Formula  Space group  Method  Mean Bader basin volume (Er) [Å³]  Mean Bader basin volume (Al) [Å³]  Mean Bader basin volume (Ge) [Å³]
erbium aluminum germanide (ErAlGe)  Cmcm  r²SCAN  16.5  14.7  27.8